Calculated properties

| Formula | Space group | Theory | Result |
|---|---|---|---|
| RbV2SbO8 | Pnma | r2SCAN meta-GGA | conduction-band density-of-states effective mass 8.7 m_e; electron effective density of states (Nc) at 300 K 6.5e+20 per cm³; splitting between the lowest and second-lowest conduction bands 0.00 eV; hole mass 5.7 m_e; effective hole mass for density of states calculations 9.9 m_e; N$_{V}$ (300 K) 7.8e+20 per cm³ |
| vanadium fluorophosphate | P$\bar{1}$ | r2SCAN+U | conduction-band density-of-states effective mass 4.0 m_e; electron effective density of states (Nc) at 300 K 2e+20 per cm³; E(next same-spin CB) − E(lowest CB) 0.15 eV; energy distance to the bottom of the conduction band of opposite spin 0.88 eV; hole mass 8.0 m_e; effective hole mass for density of states calculations 8.3 m_e |
| Br4 Cl2 In2 Nb1 | C2/m | r2SCAN+rVV10 | conduction-band density-of-states effective mass 2.9 m_e; electron effective density of states (Nc) at 300 K 1.2e+20 per cm³; E(next same-spin CB) − E(lowest CB) 0.01 eV; hole mass 2.0 m_e; effective hole mass for density of states calculations 3.0 m_e; N$_{V}$ (300 K) 1.3e+20 per cm³ |
| Cs2 F6 K1 Tl1 | C2/m | r2SCAN meta-GGA | conduction-band density-of-states effective mass 0.85 m_e; electron effective density of states (Nc) at 300 K 2e+19 per cm³; splitting between the lowest and second-lowest conduction bands 3.76 eV; hole mass 4.2 m_e; effective hole mass for density of states calculations 18 m_e; N$_{V}$ (300 K) 1.9e+21 per cm³ |